DFT results

Crystal	Space group	Case	Functional	Elastic shear modulus [GPa]	E-modulus [GPa]
B4 Co4 Gd1 Y1	P4/mmm	-	r2SCAN meta-GGA	110.5	267
antiperovskite Mn₃GaC	-	treated as non-magnetic	r2SCAN meta-GGA	96	257